Computed values

MoP2 [C2/m], at 3 GPa / r2SCAN / density of states N(E) averaged over approximately EF ± 0.2 eV 0.211 states/eV per atom
ZnInGaTe4 [I-4] / PBEsol / lowest Γ-point phonon frequency excluding acoustic modes (imaginary reported as negative) 50.73 cm-1
Al2SnSi3O11 [P1] / r2SCAN+rVV10 / cell volume per atom 13.2 Å^3/atom
Ta2Ti3N5 [P-6m2] / PBEsol / density of states N(E) averaged over approximately EF ± 0.2 eV 0.629 states/eV per atom / spin polarisation near the Fermi level -1.36 % / maximum local spin moment 0.235 Bohr magnetons
zinc blende beryllium sulfide, -1.5% isotropic strain within the (001) plane / PBEsol (remark: without LO-TO splitting) / highest-frequency Γ mode without LO–TO splitting 593 cm-1
Ag6As2O6SeS [R3] / AM05 / cell volume per atom 17.9 Å^3/atom
CsCuSe [Cmcm] / r2SCAN / unit-cell edge length a 5.537 Å / unit cell dimension b 15.48 Å / length of lattice vector c 5.146 Å / density 4.148 g/cm³ / average nearest-neighbour interatomic distance 2.731 Å / shortest bond length from Se to its first coordination sphere 2.268 Å
CaB2HfO6 [R-3c] / r2SCAN (remark: without LO-TO splitting) / highest-frequency Γ mode without LO–TO splitting 1253 cm-1
Pt2Cu5Ni [I4/mmm], -2% biaxial strain in the (100) plane / PET-OMAD-S (machine-learned potential) / strain energy per atom 9.173 meV per atom / mean in-plane stress σ∥ (positive = tensile) -6.061 GPa
Sc3GaN [Pm-3m] / r2SCAN / Poisson's ratio (Hill) 0.186 / polycrystalline P-wave velocity 7.508 km/s / vt (polycrystal) 4.661 km/s / elastic Debye temperature θD 597.5 K
BaZn2O3 [Immm] / r2SCAN+D3(BJ)-ATM / cell volume per atom 13.2 Å^3/atom
ScPt5S [P4/mmm] / r2SCAN / cell volume per atom 15.9 Å^3/atom
Ga5As4Sb [I-4] / PBEsol / shear modulus (VRH average) 40.24 GPa / E_Hill 100.1 GPa / elastic stiffness c11 110.9 GPa / elastic stiffness c12 37.90 GPa / elastic stiffness c13 46.31 GPa
Ag5Al [P4/mmm], -0.75% strain applied along the [100] axis / EAM (force field) / strain energy per atom 0.273 meV per atom / σ_uniaxial (tensile > 0) -0.697 GPa
Zn2Si [Fm-3m], +1% isotropic strain within the (001) plane / LDA / density of states N(E) averaged over approximately EF ± 0.2 eV 0.218 states/eV per atom / ⟨vF⟩ 10.21 10⁵ m/s / strain energy per atom 1.223 meV per atom / mean in-plane stress σ∥ (positive = tensile) 0.976 GPa
Pt2AlGa [P4/mmm] / RPA@r2SCAN (remark: doubtful: the cell and its end members may not have kept one structure) / alloy formation enthalpy from the Pm-3m parent compounds PtAl and PtGa 8.624 meV per atom